DFT results

Within TASK, the oxygen vacancy with an added chlorine atom near the interface of orthorhombic Hf0.5Zr0.5O2(100) deposited on amorphous Al2O3 (d_int = 0.0 Å (in a-Al2O3, from interface #1)) (remark: one site in one model; shallow levels aren't counted) is found to have a lowest-energy charge state with the Fermi level at the valence-band maximum of orthorhombic Hf0.5Zr0.5O2 of 2 e and a favored charge state at E_F = E_C of orthorhombic Hf0.5Zr0.5O2 of -2 e.
Within HSE, interstitial O near the interface of orthorhombic Hf0.5Zr0.5O2(100) on amorphous SiO2 (0.5 Å into the amorphous SiO2 from interface 2, bonded to 1 O + 1 Zr at charge 0, bonded to 1 Hf + 1 Si + 1 Zr at charge -2) (remark: one site in one model; shallow levels aren't counted) is found to have a lowest-energy charge state with the Fermi level at the valence-band maximum of orthorhombic Hf0.5Zr0.5O2 of 0.00 e and a favored charge state at E_F = E_C of orthorhombic Hf0.5Zr0.5O2 of -2 e.